DFT results

Crystal & Space group & System & Method & Result \\
\hline
PtCuAl$_{4}$ & R$\bar{3}$m & - & DFT-PBEsol & lowest zone-center optical phonon frequency (negative if imaginary) 93.36 cm⁻¹; phonon-limited in-plane resistivity ρ$_{ab}$ at 300 K 6.369 micro-ohm cm; phonon-limited resistivity along the c axis at 300 K 7.718 micro-ohm cm; electron-phonon coupling parameter 0.342; mean free path of electrons at 300 K 14.58 nm \\
cadmium monosulfide & R3m & +2.25% (0001) biaxial strain, out-of-plane dimension fixed & DFT (r2SCAN) & lowest zone-center optical phonon frequency (negative if imaginary) 31.65 cm⁻¹ \\